DFT results

Task: estimate the HSE06 result for CsAuNH3 in C2/c, No. 15.
Answer: theoretical maximum gap around the Fermi energy 1.109 eV and theoretical HOMO-LUMO energy gap ΔE_HL 1.109 eV